First-principles data

bcc Mo symmetric tilt Σ9 (221)/[1-10] GB with Nb solute (one solute atom per 0.89 nm²) was studied in RPBE (remark: the same calculation in r2SCAN missed its lab check), where its E_seg at the most favorable segregation site, relative to a substitutional site in bulk Mo (negative if bound) equals -0.43 eV.